an independent-particle absorption spectrum (r2SCAN, shifted to G0W0's gap) predicts that AsO2 (space group C2/c) has a birefringence at 230 nm of 0.247, a refractive index at 230 nm of 2.55 and a calculated height of the onset of absorption above the band gap of 0.28 eV.

an independent-particle absorption spectrum (r2SCAN, shifted to G0W0's gap) gives SrAl₂Se₄ (space group Cccm) a birefringence at 230 nm of 0.299, a refractive index at 230 nm of 3.35 and a calculated height of the onset of absorption above the band gap of 0.12 eV.